ordered GeS₀.₅Se₁.₅ (space group Pmn2₁, #31)
functional: DFT (PBEsol)
density of states within about 0.4 eV of the Fermi energy: 0.346 states/eV per atom